Computed values

Compound & Case & Theory & Remark & Result \\
\hline
Ne–Cr pair (neutral atoms, isolated) & lowest electronic state found & scalar-relativistic r2SCAN & - & energy of the HOMO with the atoms 0.9 Å apart -4.14 eV; energy of the HOMO with the atoms 1 Å apart -3.95 eV; energy of the HOMO with the atoms 1.1 Å apart -3.79 eV; energy of the HOMO with the atoms 1.2 Å apart -3.68 eV; energy of the HOMO with the atoms 1.3 Å apart -3.61 eV; energy of the HOMO with the atoms 1.4 Å apart -3.56 eV \\
Fe–Ga pair (neutral atoms, isolated) & lowest electronic state found, relative to the separate atoms & scalar-relativistic PBE0 & not checked against measurements & interaction energy ΔE_int at 1.2 Å 37.26 eV; interaction energy ΔE_int at 1.3 Å 23.31 eV; interaction energy ΔE_int at 1.4 Å 14.60 eV; interaction energy ΔE_int at 1.5 Å 9.051 eV; interaction energy ΔE_int at 1.6 Å 5.413 eV; interaction energy ΔE_int at 1.8 Å 1.457 eV \\
gas-phase electron-impact dissociative ionization C2H6 + e⁻ → H⁺ + C2H5 + 2e⁻ & parent molecule: ethane & r2SCAN-D4//ωB97X-D3(BJ) & - & thermochemical onset at 0 K 17.65 eV \\
β-Ga2O3(010) slab with a fluorinated surface holding 11.6 F per nm² & ligand transfer F* + Zn(C2H5)2 → C2H5* + ZnF(C2H5), which hands C2H5 to a top Ga atom (originally bonded to 3 F and 2 O), 1.37 nm² cell & r2SCAN+rVV10 & not checked against measurements; the surface is metastable, as it has a lower form & reaction energy from the separated reactants to the adsorbed products, before desorption -2.08 eV; ΔE_rxn (separated reactants → separated products, lowest-energy surface configuration found) -0.28 eV \\
non-crystalline TiO2 with 4.1 surface OH groups per square nanometer & reaction O-H* + Hf(NMe2)4 → O-Hf(NMe2)3* + HNMe2 (Hf(NMe2)4 = tetrakis(dimethylamido)hafnium) at a full inhibitor layer of 3-hexyne (bound by hexyne + H* → C6H11*; 2.7 per nm²), less one molecule per cell,, 1.46 nm² cell & rev-vdW-DF2//r2SCAN+rVV10 & not checked against measurements; one patch of a glass that a learned potential made & reaction energy from the separated reactants to the adsorbed products -2.17 eV \\
pristine (-111) facet of monoclinic-phase ZrO2 & ordered monolayer of the carboxylic acid C9H18O2 (R-COOH → RCOO* + H*, R = octyl, H* on a surface anion), 2.25 molecules per nm², 1 per cell & BEEF-vdW on rev-vdW-DF2 geometries & this kind of calculation missed its lab check; such changes were mostly too negative & work function change upon coating (vacuum level shift, no band bending) -1.08 eV \\
non-crystalline HfO2 with 6.7 surface OH groups per square nanometer & reaction OH* + EtOH → OEt* + H2O (EtOH = ethanol), 1.19 nm² cell, gas at 10 Pa & transition-state theory on r2SCAN+rVV10 & not checked against measurements; one patch of a glass that a learned potential made & Arrhenius-form activation energy for release of the gaseous product from the surface at 250 °C 0.86 eV; lg(A/s⁻¹), desorption of the gaseous product, T = 250 °C 16.4; log10 k in s⁻¹ for the product desorption step at 250 °C 8.1 \\
reaction Ti(CH2)(CH3)Cp2* → Ti(CH3)Cp2* + CH2* on Al-terminated Al3Ti(110) & - & optB88-vdW//rev-vdW-DF2 & this method puts whole depositions too far uphill & reaction energy at infinite separation of the adsorbed species 0.01 eV \\
amorphous form of In2O3 & O atom (bonded to 3 In; 3.31 Å from the defect) at interstitial H (charge +1; as a hydroxyl; nearest metals In at 2.7 Å, In at 2.7 Å, In at 2.7 Å, In at 2.8 Å and In at 2.9 Å) & r²SCAN & such values missed their lab check; a learned potential made the glass & ¹⁷O quadrupole coupling C_Q (eQV_zz/h) 5.15 MHz; electric field gradient asymmetry parameter 0.21 \\
melt-quenched amorphous InGaZnO4 (quench rate 3 K/ps) & Ga atom (bonded to 4 O; 2.89 Å from the defect) at an O vacancy holding two H (charge +2; as one H on metal and a hydroxyl; the missing O was bonded to 3 Ga; nearest metals Ga at 1.6 Å, Ga at 2.1 Å, Ga at 2.7 Å, Ga at 2.9 Å and In at 3.4 Å) & HSE06 on r2SCAN geometries & such values missed their lab check; a learned potential made the glass; includes a lasting rearrangement of the glass & ⁷¹Ga quadrupolar coupling constant C_Q 18.0 MHz \\
aqueous reaction Si(OSiH3)2(OH)-NHSiH3 + H2O (Si-N bond cleavage, silicon oxynitride cluster model) & 3 further explicit waters, in pure water, associative path & ωB97M-V/SMD//B3LYP-D4 & this method missed its lab check; the change with temperature is unreliable; ωB97M-V's Si-N barriers are far below those from measured etch rates & Gibbs free energy of activation ΔG‡ at 80 °C for the greatest climb from the reactants or any previously reached minimum 94.5 kJ/mol; log10 of the per-bond transition state theory rate in s⁻¹ at 80 °C in pure H2O -1.1; Gibbs free energy of activation ΔG‡ at 160 °C for the greatest climb from the reactants or any previously reached minimum 111.2 kJ/mol; log10 of the per-bond transition state theory rate in s⁻¹ at 160 °C in pure H2O -0.5 \\
amorphous oxide of Ga and Zn in the atomic ratio 1:1 & O atom (bonded to 1 Ga and 3 Zn at 1.87 to 2.33 Å), defect-free, quenched sample 2 & HSE06 on r2SCAN geometries & such values missed their lab check; a learned potential made the glass; the sign means little, as η is near 1 & ¹⁷O quadrupole coupling C_Q (eQV_zz/h) 3.78 MHz \\